DFT results

With DFT (PBEsol), we obtain for intermetallic Ti4RuFe3 (P4/mmm, tetragonal) an elastic constant C33 of 419.9 GPa, an elastic constant C44 of 76.98 GPa, a Poisson's ratio (Hill average) of 0.295, a longitudinal speed of sound in a polycrystal of 6.889 km/s, a transverse speed of sound in a polycrystal of 3.717 km/s and an elastic Debye temperature of 527.2 K. With LAK, we obtain for intermetallic AgAl6 (I4/mmm, tetragonal) a density of states within about 0.4 eV of the Fermi level of 0.294 states/eV per atom.